Computed values

We ran r2SCAN on TiVCl6 (space group C2/m, #12) and found that its maximum atom-resolved spin moment is 2.240 Bohr magnetons.